1. gas-phase ligand exchange between IrCl3 and AlI3 to form IrCl2I and AlClI2: ωB97M-V//ωB97X-D3(BJ) (remark: not checked against measurements; strong spin-orbit coupling is left out) ΔrH(298 K) -63.9 kJ/mol, Gibbs free energy of reaction at 100 °C and 1 bar -67.3 kJ/mol, Gibbs free energy of reaction at 200 °C and 1 bar -68.4 kJ/mol, Gibbs free energy of reaction at 300 °C and 1 bar -69.6 kJ/mol, Gibbs free energy of reaction at 400 °C and 1 bar -70.7 kJ/mol
2. gas-phase abstraction Ni(dmap)2 + OH → Ni(CH3N(CH2)CH2CH(CH3)O)(dmap) + H2O, dmap: 1-dimethylamino-2-propoxide: PBE0-D3(BJ)//ωB97X-D3(BJ) (ωB97X-V for some structures) (remark: the same calculation in ωB97M-V missed its lab check on transition metals' reaction enthalpies; spin-contaminated) ΔrH(298 K) -130.6 kJ/mol
3. protolytic cleavage of a ligand from ScCl3 by CH3C(O)OH yielding Sc(CH3C(O)O)Cl2 and HCl in the gas phase: PW6B95-D3(BJ)//ωB97X-D3(BJ) (remark: the same calculation in ωB97M-V missed its lab check on transition metals' reaction enthalpies) ΔrH(298 K) -67.0 kJ/mol
4. abstraction reaction B(CH3)3 + CF3 → B(CH2)(CH3)2 + CHF3 in the gas phase: CCSD(T)//ωB97X-D3(BJ) ΔrH(298 K) -46.5 kJ/mol